With LAK, we obtain for L1₁-ordered PtCu (pressure: 12 GPa) an electronic DOS in a window of about ±0.2 eV centered on the Fermi energy of 0.368 states/eV per atom, a mean magnitude of the group velocity on the Fermi surface of 8.409 10⁵ m/s and a relative enthalpy ΔH (vs. CsCl-type) of -48.73 meV atom⁻¹.
Calculations on GeTi2C2Sn in #156 with PBE yield an electronic DOS in a window of about ±0.2 eV centered on the Fermi energy of 0.456 states/eV per atom.